Calculated properties

Within r2SCAN, an O atom (bonded to 2 In, 1 Ga and 1 Zn; 3.20 Å from the defect) at an O vacancy holding one H (charge -1; as H on metal; the missing O was bonded to 2 In and 1 Zn; nearest metals In at 1.9 Å, Zn at 2.2 Å, In at 2.2 Å, Ga at 3.3 Å and Ga at 3.6 Å) in a-InGaZnO4 (remark: not checked against measurements; a learned potential made the glass; it may ionize in a larger cell; metals trap two of the electrons, and in HSE06 such forms are almost never as stable as charge +1; includes a lasting rearrangement of the glass; without the cell's charged background, about 0.2 eV higher per unit of positive charge; with the core hole its sign may differ) is found to have a ΔEB(O 1s, initial state) with respect to the pristine-film O average of -0.37 eV and an initial-state O 1s core-level binding energy shift relative to the same atom in the defect-free structure of -0.30 eV.

An O atom (bonded to 2 Ga and 2 Zn; 2.66 Å from the defect) at an O vacancy holding one H (charge -1; as H on metal; the missing O was bonded to 2 Ga and 2 Zn; nearest metals Ga at 1.3 Å, Zn at 1.8 Å, Zn at 2.1 Å, Zn at 3.2 Å and Zn at 3.4 Å) in amorphous Ga-Zn oxide (Ga:Zn = 1:1) was studied in r2SCAN (remark: not checked against measurements; a learned potential made the glass; metals trap two of the electrons, and in HSE06 such forms are almost never as stable as charge +1; without the cell's charged background, about 0.2 eV higher per unit of positive charge; with the core hole its sign may differ), where its ΔEB(O 1s, initial state) with respect to the pristine-film O average equals 0.46 eV and its initial-state O 1s core-level binding energy shift relative to the same atom in the defect-free structure equals -0.14 eV.

An O atom (neighbours Zn at 2.06 Å (which has 4 O), In at 2.09 Å (4 O), In at 2.12 Å (5 O); 2.04 Å from the defect) at an O vacancy (charge +2; the missing O was bonded to 4 In; nearest metals In at 1.8 Å, In at 2.2 Å, In at 2.2 Å, In at 2.8 Å and In at 3.6 Å) in amorphous In-Ga-Zn oxide (In:Ga:Zn = 5:1:6) was studied in r2SCAN (remark: not checked against measurements; a learned potential made the glass; includes a lasting rearrangement of the glass; without the cell's charged background, about 0.2 eV higher per unit of positive charge; with the core hole its sign may differ), where its ΔEB(O 1s, initial state) with respect to the pristine-film O average equals 0.51 eV and its initial-state O 1s core-level binding energy shift relative to the same atom in the defect-free structure equals 1.17 eV.

Within r2SCAN, an O atom (bonded to 2 In and 1 Ga; 2.70 Å from the defect) at interstitial H (charge -1; as H on metal; nearest metals In at 1.8 Å, In at 2.0 Å, In at 3.0 Å, Ga at 3.0 Å and Zn at 3.2 Å) in amorphous 2:1:2 indium-gallium-zinc oxide (remark: not checked against measurements; a learned potential made the glass; usually not the lowest form at this charge; without the cell's charged background, about 0.2 eV higher per unit of positive charge; with the core hole its sign may differ) is found to have a ΔEB(O 1s, initial state) with respect to the pristine-film O average of -0.76 eV and an initial-state O 1s core-level binding energy shift relative to the same atom in the defect-free structure of -0.31 eV.